Simulation summary

Compound & Symmetry & Case & observed & Method & Remark & Result \\
\hline
Sn2S3Se & C2/m & sheet, 1 layer & - & LDA & - & hole mass (harmonic mean over directions) 0.382 m_e \\
Al1 In1 O3 & C2/m, no. 12 & - & - & PBE+D3 & - & calculated widest gap near the Fermi level 2.475 eV; calculated gap between filled and empty levels 2.475 eV \\
Na2 Sb2 Se1 Te3 & Pm, no. 6 & - & - & MACE-MPA-0+D3(BJ) (machine-learned potential) & - & shear modulus (Hill average) 18.09 GPa; Young's modulus (Hill average) 46.11 GPa; highest zone-centre vibration of the computed cell 186.2 cm⁻¹; energy of mixing from NaSbTe2 and NaSbSe2 in the R-3m structure 5.299 meV/atom; Poisson's ratio (Hill average) 0.275; longitudinal speed of sound in a polycrystal 3.283 km/s \\
ordered Hf$_{0.5}$Ti$_{0.5}$Se$_2$ & C2/m, no. 12 & free-standing 2D crystal, 2 layers & - & PBE+D3(BJ) & - & cleavage energy 0.50 J/m2 \\
Bi1 Pb1 (110) & P4/mmm, no. 123 & 7.5 Å film & - & r2SCAN+SOC & doubtful & density of states within about 0.2 eV of the Fermi level 0.551 states/eV per atom \\
Ga3 La1 Pd1 & I$\bar{4}$m2, no. 119 & - & - & LDA & - & density of states within about 0.2 eV of the Fermi level 0.415 states/eV per atom \\
tetragonal FeTe & P4/nmm & sheet, 2 layers & - & PBE+D3(BJ) & - & mean distance to the nearest neighbour 2.555 Å; height between the outermost atoms 10.09 Å; mean spacing of the layers 6.393 Å \\
FeNiB2 & Pmn21 & (010) surface, 5.1 Å film & - & BLYP & - & work function 3.99 eV \\
Ge3 O8 Pb1 & Immm, no. 71 & neutral Ge vacancy ($\mathrm{V_{Ge}}$) (site 1 of 2), 24-atom cell, from the pure elements & - & SevenNet-l3i5 (machine-learned potential) & - & defect formation energy 9.81 eV \\
rock salt lead(II) sulfide (001) & - & 17.7 Å film & PbS (Fm-3m): electron affinity = 4.6 eV (300 K) & r2SCAN+rVV10 & - & electron affinity 3.27 eV \\
TaAl$_3$ (tantalum trialuminide) & - & (100) surface slab, about 8 Å thick, with Cu for the outermost Al & - & PBE & - & mean distance to the nearest neighbour 2.621 Å; height between the outermost atoms 5.540 Å; distance from a replaced site to the nearest atom of the rest of the film 2.601 Å \\
hcp Fe & P63/mmc & (0001) surface, 15.4 Å film & - & r2SCAN & doubtful & density of states within about 0.2 eV of the Fermi level 1.349 states/eV per atom \\